First-principles data

Q: What does RPBE//rev-vdW-DF2 give for the elementary step HCOOH* ⟶ COOH* + H* on a Ru(0001) surface precovered with trimethylenemethane, C(CH2)3, at 2.9 nm⁻² (1.02 nm² cell, tmm: trimethylenemethane) (remark: the barrier may be far too high, as the top wasn't joined to the reactant; no saddle, as the path falls straight to the products; the reactant is unbound in this method, so this means little)?
A: The peak energy of the proposed reaction pathway with respect to the adsorbed reactant is 0.36 eV.

Q: What does r2SCAN give for a regular O atom near the interface of nitrided SiO2 on the polar faces of 4H-SiC (0.6 Å into the amorphous SiO2 from interface 2, the C face, (000-1), of 4H-SiC against nitrided SiO2, total charge +1, reaction: H in a bond of the channel → H on the interface's O) (remark: one path at one site in one model; only H's modes are counted; not checked against measurements)?
A: The ZPE(TS) − ZPE(initial state), H isotope is -0.097 eV, the zero-point energy contribution to the forward reaction barrier for deuterium is -0.068 eV, the zero-point correction to the reverse barrier with hydrogen is -0.140 eV, the zero-point energy correction to the reverse barrier for deuterium is -0.099 eV, the ZPE correction to ΔE<sub>rxn</sub> with ordinary hydrogen (protium) is 0.043 eV and the zero-point energy correction to the reaction energy, with deuterium is 0.031 eV.

Task: estimate the rev-vdW-DF2 result for gaseous Co(C9H18N)4 (C9H18N has SMILES CC(C)(C)C(=[N-])C(C)(C)C) (from the crystal with space group P-1, 2 formula units per primitive cell).
Answer: dipole moment 0.00 D and average Co–N bond length 1.793 Å

Q: What does transition-state theory with Eckart tunneling on PW6B95-D3(BJ)//ωB97X-D3(BJ) give for the vapor-phase conversion of ReF<sub>6</sub> and Zn(C<sub>2</sub>H<sub>5</sub>)<sub>2</sub> into Re(C<sub>2</sub>H<sub>5</sub>)F<sub>5</sub> and Zn(C<sub>2</sub>H<sub>5</sub>)F by exchange of ligands (remark: not checked against measurements; strong spin-orbit coupling is left out)?
A: The common logarithm of the high-pressure limiting rate coefficient in cm³ molecule⁻¹ s⁻¹ at 100 °C is -20.1, the common logarithm of the high-pressure limiting rate coefficient in cm³ molecule⁻¹ s⁻¹ at 200 °C is -19.1, the common logarithm of the high-pressure limiting rate coefficient in cm³ molecule⁻¹ s⁻¹ at 300 °C is -18.5 and the common logarithm of the high-pressure limiting rate coefficient in cm³ molecule⁻¹ s⁻¹ at 400 °C is -18.0.

Task: estimate the DD-PBE0 on HSE06 geometries result for the calcium–gallium complex (Ca<sub>Al</sub>–Ga<sub>Al</sub>) in alpha-alumina (charge 0, spin 1/2, about C1 symmetry, nucleus: Al with 6 O at 1.81 to 2.03 Å, 2.0 Å from the atom with the most spin).
Answer: e²qQ/h of ²⁷Al 4.98 MHz and Voronoi spin population of the atom -0.008 electrons

Task: estimate the HISS result for the aluminum–gallium complex (Al<sub>Ge</sub>–Ga<sub>Ge</sub>) in diamond-cubic germanium (space group Fd-3m) (net spin moment: 1 μB for charge -1, 0 μB for charge -2) (remark: the pair isn't bound at some charges; such barriers missed their lab check, and real ones can be far lower).
Answer: E<sub>b</sub>,n (classical, CC diagram, q = -1 before capture) 0.18 eV

Task: estimate the HISS result for an As vacancy near the interface of Al2O3 on In0.5Ga0.5As(110) (5.0 Å into the In0.5Ga0.5As from interface 1, the upper (110) face of In0.5Ga0.5As against Al2O3, at a site bonded to 2 Ga + 2 In) (remark: one site in one model; includes a wider rearrangement of the stack; the same calculation in HSE06 missed its lab check).
Answer: effective correlation energy U_eff at charge state 0 -0.35 eV

Q: What does harmonic transition-state theory on RPBE//rev-vdW-DF2 give for CH<sub>3</sub>OH(ads) → CH<sub>3</sub>(ads) + OH(ads) on O-covered Mo(110), initial O coverage 8.0 atoms nm⁻² (surface cell area 1.12 nm²) (remark: any barrier to entering the layer is left out)?
A: The decadic logarithm of the reactive sticking coefficient at 300 °C in the absence of blocking by the layer is -10.7.

Task: estimate the r2SCAN result for a free-standing 0.48 nm diameter [110] nanowire of OsSi (space group Pm-3m) (6 atoms per repeat, as Os3Si3, in a competing spin state with moments of up to 0.08 μB that sum to 0.07 μB) (remark: partly reconstructed from the ideal cut).
Answer: ΔE per 6-atom cell with respect to the non-spin-polarized state 0.001 eV

Q: What does TASK give for Au_Si close to the SiO<sub>2</sub>–Si(001) interface (Si side of interface 1, d = 3.6 Å) (remark: one site in one model; one charge is only metastable)?
A: The thermodynamic transition level ε(+1/0) relative to the Si valence band maximum is -0.14 eV and the thermodynamic transition level ε(-1/-2) relative to the Si valence band maximum is 1.29 eV.

Q: What does r2SCAN give for an O atom (bonded to 3 Ga and 1 Zn; 3.95 Å from the defect) at an O vacancy (charge 0; the missing O was bonded to 3 Ga; nearest metals Ga at 1.5 Å, Ga at 1.6 Å, Ga at 2.3 Å, Ga at 3.4 Å and Ga at 3.4 Å) in amorphous gallium-zinc oxide (5:1 Ga:Zn) (remark: not checked against measurements; a learned potential made the glass; with the core hole its sign may differ)?
A: The initial-state O 1s core-level shift (CLS) from the mean O binding energy in the defect-free film is -0.11 eV and the ΔE<sub>B</sub>(O 1s, initial state) with respect to the same site in the defect-free cell is -0.05 eV.

Q: What does r²SCAN+rVV10//rev-vdW-DF2 give for the reaction SiH2N(CH3)2* → SiHN(CH3)2* + H* on Si/Ti-terminated Ti5Si3(0001) (remark: the same calculation in rev-vdW-DF2 missed its lab check; run without spin, with rev-vdW-DF2's change with spin added; the program warned about an electronic state)?
A: The transition-state energy relative to the adsorbed reactant is 0.53 eV.

Q: What does r²SCAN+rVV10//rev-vdW-DF2 give for the reaction Al(N(CH3)2)Cl2* → AlCl2* + N(CH3)2* on Al/Cu-terminated θ-CuAl2(101) (remark: this method puts whole depositions too far uphill)?
A: The ΔE<sub>rxn</sub> (species adsorbed separately) is 0.46 eV.

Q: What does r²SCAN+rVV10 give for wurtzite ZnO with Na on 25% of the cation sites and Al on 25% of the cation sites (stress-free, one quasi-random Zn24Na12Al12O48 cell, uniform polarization reversal through the layered hexagonal structure)?
A: The average relative displacement of anions and cations on polarization reversal is 1.172 Å and the effective charge of an anion over its travel is -2.01 e.

Task: estimate the r2SCAN result for Cl on O's site next to La on Zr's site in monoclinic ZrO2 (space group P21/c) (charge +2, on the O site with 3 Zr at 2.05 to 2.16 Å) (remark: such values missed their lab check).
Answer: initial-state O 1s core-level binding-energy shift relative to the perfect crystal (single atom 3.3 Å from the defect center, lower value of the 2 inequivalent sites at that distance) 0.42 eV, initial-state ΔE<sub>B</sub>(O 1s) w.r.t. perfect crystal (one atom at r = 3.3 Å from defect center, higher-valued of 2 site types at this r) 0.59 eV, initial-state O 1s core-level binding-energy shift relative to the perfect crystal (single atom 3.6 Å from the defect center, lower value of the 2 inequivalent sites at that distance) 0.23 eV, initial-state ΔE<sub>B</sub>(O 1s) w.r.t. perfect crystal (one atom at r = 3.6 Å from defect center, higher-valued of 2 site types at this r) 0.57 eV, initial-state O 1s core-level binding energy shift relative to the pristine crystal for an atom 3.7 Å from the defect center 0.29 eV and initial-state O 1s core-level binding energy shift relative to the pristine crystal for an atom 3.8 Å from the defect center 0.21 eV

Task: estimate the r²SCAN ΔSCF on r²SCAN+rVV10 geometries result for a surface O atom (bonded to 2 H and Hf; donating an H bond to O; 0.1 Å below the adsorbate-free surface's top heavy atom) beside reacted SiMeCl3 (split into CH3Cl2Si (on O) and Cl (on Hf)) on a-HfO<sub>2</sub> functionalized with OH at 6.7 groups/nm² (surface coverage 0.84 nm⁻²) (remark: its lab check passed, but had no case like this; one small patch, and a learned potential made the glass; other products may be lower).
Answer: O 1s core ionization energy (relative to the vacuum level of the surface with no adsorbate, calibrated using one experimental peak) 538.75 eV, O 1s binding energy shift relative to the substrate peak 4.40 eV, initial-state term of ΔE<sub>B</sub>(O 1s) relative to the substrate line 2.46 eV and ΔBE_final(O 1s) vs. substrate peak 1.94 eV